DFT results

1. Y2WC2Se2 [I4/mmm]: r²SCAN G-modulus 58 GPa, E-modulus 146 GPa
2. manganese oxide Mn15O16 [Cmmm, orthorhombic]: r²SCAN+U G-modulus 64 GPa, E-modulus 168 GPa
3. bismuth tungsten oxide Bi2W3O12 [P63, hexagonal]: r²SCAN+U+rVV10 G-modulus 32 GPa, E-modulus 83 GPa
4. intermetallic La3RuPt2In3 [P-6, hexagonal]: r²SCAN G-modulus 29 GPa, E-modulus 78 GPa
5. iridium silicide IrSi [P213, cubic]: r²SCAN G-modulus 95 GPa, E-modulus 255 GPa
6. cadmium oxide CdO2 [Pnnm, orthorhombic]: r²SCAN+rVV10 G-modulus 35 GPa, E-modulus 96 GPa
7. MgAl2Si10O24 [P1, triclinic]: GGA-PBEsol G-modulus 20 GPa, E-modulus 43 GPa
8. Fe2TaAl [P4/mmm]: r²SCAN G-modulus 160 GPa, E-modulus 392 GPa
9. calcium rhenium oxide CaReO4 [P21/c, monoclinic]: r²SCAN G-modulus 43 GPa, E-modulus 111 GPa
10. NaScSn [P4/nmm]: r²SCAN G-modulus 11 GPa, E-modulus 29 GPa
11. HgAl2F6 [Fd-3m]: r²SCAN+rVV10 G-modulus 63 GPa, E-modulus 155 GPa
12. platinum zinc germanide PtZnGe [F-43m, cubic]: r²SCAN+rVV10 G-modulus 16 GPa, E-modulus 46 GPa